Computed values

With r2SCAN with semicore states, we obtain for the 12 In atoms in a-In-Ga-O (cation ratio In:Ga = 1:5) (pristine, quenched model 5) (remark: such values missed their lab check, which had only other elements; a learned potential made the glass) a mean size of the quadrupole coupling C_Q of ¹¹⁵In (over all) of 260 MHz, a mean size of the quadrupole coupling C_Q of ¹¹⁵In (over the 5 bonded to 5 O) of 241 MHz and a mean size of the quadrupole coupling C_Q of ¹¹⁵In (over the 7 bonded to 6 O) of 275 MHz.

Calculations on the 60 In atoms in a-In-Zn-O (cation ratio In:Zn = 5:1) (pristine, quenched model 3) with LAK on r2SCAN geometries (remark: such values missed their lab check, which had only other elements; a learned potential made the glass) yield a mean size of the quadrupole coupling C_Q of ¹¹⁵In (over all) of 208 MHz, a mean size of the quadrupole coupling C_Q of ¹¹⁵In (over the 28 bonded to 5 O) of 210 MHz and a mean size of the quadrupole coupling C_Q of ¹¹⁵In (over the 30 bonded to 6 O) of 201 MHz.

With LAK on r2SCAN geometries, we obtain for a-In-Zn-O (cation ratio In:Zn = 1:2) (defect-free) (remark: such values missed their lab check, which had only other elements; a learned potential made the glass) a mean size of the quadrupole coupling C_Q of ¹¹⁵In (mean over 7 quenched samples) of 188 MHz, a mean size of the quadrupole coupling C_Q of ¹¹⁵In (lowest of 7 quenched samples) of 176 MHz, a mean size of the quadrupole coupling C_Q of ¹¹⁵In (highest of 7 quenched samples) of 203 MHz and a scatter (1σ) of the mean size of the quadrupole coupling C_Q of ¹¹⁵In (over 7 quenched samples) of 11 MHz.

Calculations on the 12 In atoms in amorphous mixed oxide of indium, gallium and zinc in the atomic proportions 1:1:4 (pristine, quenched model 6) with LAK on r2SCAN geometries (remark: such values missed their lab check, which had only other elements; a learned potential made the glass) yield a mean size of the quadrupole coupling C_Q of ¹¹⁵In (over all) of 233 MHz, a mean size of the quadrupole coupling C_Q of ¹¹⁵In (over the 7 bonded to 5 O) of 223 MHz and a mean size of the quadrupole coupling C_Q of ¹¹⁵In (over the 4 bonded to 6 O) of 240 MHz.

Calculations on the 12 In atoms in amorphous In-Ga-Zn oxide (In:Ga:Zn = 1:3:2) (defect-free, quenched sample 6) with LAK on r2SCAN geometries (remark: such values missed their lab check, which had only other elements; a learned potential made the glass) yield a mean size of the quadrupole coupling C_Q of ¹¹⁵In (over all) of 210 MHz, a mean size of the quadrupole coupling C_Q of ¹¹⁵In (over the 6 bonded to 5 O) of 254 MHz and a mean size of the quadrupole coupling C_Q of ¹¹⁵In (over the 6 bonded to 6 O) of 167 MHz.

Calculations on an amorphous mixed oxide of indium, gallium and zinc in the atomic proportions 5:1:6 (defect-free) with r2SCAN with semicore states (remark: such values missed their lab check, which had only other elements; a learned potential made the glass) yield a mean size of the quadrupole coupling C_Q of ¹¹⁵In (mean over 7 quenched samples) of 214 MHz, a mean size of the quadrupole coupling C_Q of ¹¹⁵In (lowest of 7 quenched samples) of 199 MHz, a mean size of the quadrupole coupling C_Q of ¹¹⁵In (highest of 7 quenched samples) of 240 MHz and a scatter (1σ) of the mean size of the quadrupole coupling C_Q of ¹¹⁵In (over 7 quenched samples) of 14 MHz.